compound, case, method, remark, "log10 k (s⁻¹) for barrier crossing from the adsorbed state, 100 °C", "log10 k (s⁻¹) for barrier crossing from the adsorbed state, 200 °C", "log10 k (s⁻¹) for barrier crossing from the adsorbed state, 300 °C", "log10 k (s⁻¹) for barrier crossing from the adsorbed state, 400 °C"
α-cristobalite SiO2(101) surface with a single-silanol density of 4.9 nm⁻², "reaction O-Zr(C5H5)(NMe2)2* + H2O + H2O → O-Zr(C5H5)(NMe2)(OH)* + HNMe2 + H2O (co-reactant's ligand exchange; following O-H* + ZrCp(NMe2)3 → O-Zr(C5H5)(NMe2)2* + HNMe2; the grafted Zr is bonded to one O of the surface), cell cross-section 1.63 nm² parallel to the surface", transition-state theory on ωB97M-V//r²SCAN+rVV10 with a CCSD(T) cluster correction, r2SCAN+rVV10 missed its lab check on barriers; a higher saddle may lie on the way; the products lie above the transition state, 5.2, 6.9, 8.0, 8.8